Simulation summary

Crystal; Space group; System; Theory; Remark; Calculated E_gap [eV]
stannite Cu2ZnSnS4; -; +2.25% uniaxial strain parallel to [110]; HSE03; -; 1.02
TaNbVO6; Cm; ++− spin pattern; WC; -; 0.26
CsK2Au3Sb2; R-3m; -; WC; -; 0.84
Al2GaP2As; I4mm; (110) biaxial strain, ε = +1.5%; DFT (r2SCAN); -; 0.00
Bi6TeO12; R-3; -; DFT-PBEsol; -; 2.06
LiCaBi; P63/mmc; -; SCAN0; doubtful: the step to a band edge, which was taken from another method's bands, may not hold here; 1.17
Sc4CSeS2; F222; -; v2-sregTM; -; 0.00
KHTeO3; P-1; -; HSEsol; -; 4.47